* PtPS (#198): HSE06 calculated band gap with SOC 0.00 eV
* ZrAu₂Zn₃ (#191): r2SCAN calculated band gap with SOC 0.00 eV
* CoPdSb (#129): HSE06 calculated band gap with SOC 0.00 eV
* Rh₃PtB₂ (#6): r2SCAN calculated band gap with SOC 0.00 eV